When rhombohedral Hf₄Co₂Cu (R3̄m, no. 166) (uniaxial strain ε = +1.2% along [0001]) is calculated with DFT (PBEsol), the volume is 17.1 Å³ per atom. We ran DFT (PBEsol) on tetragonal Pd₈SeS (P4̄, no. 81) (uniaxial strain ε = -1.6% along [100]) and found that its volume is 14.8 Å³ per atom.